First-principles data

When a free pair of neutral silver and gold atoms (lowest-energy electronic solution found, vs. two non-interacting atoms) is calculated with scalar-relativistic MP2 (remark: not checked against measurements), the E_int at R = 0.9 Å is 466.9 eV, the E_int at R = 1 Å is 296.6 eV, the E_int at R = 1.1 Å is 191.3 eV, the E_int at R = 1.2 Å is 124.6 eV, the E_int at R = 1.3 Å is 80.61 eV and the E_int at R = 1.4 Å is 51.78 eV.